MACE-MPA-0 (machine-learned potential) gives Ge3Si2Sn in P3m1 a minimum optical phonon frequency ω_min at the Γ point (imaginary modes negative) of 57.52 cm-1.

PET-OMat-S (machine-learned potential) gives WCr2Si6 in C222 a minimum optical phonon frequency ω_min at the Γ point (imaginary modes negative) of 166.4 cm-1.

PET-OMat-S (machine-learned potential) gives N3Sc2Y in Immm a minimum optical phonon frequency ω_min at the Γ point (imaginary modes negative) of 144.9 cm-1.

PET-OMAD-S (machine-learned potential) predicts that C2MoTa in Imm2 has a minimum optical phonon frequency ω_min at the Γ point (imaginary modes negative) of 199.3 cm-1.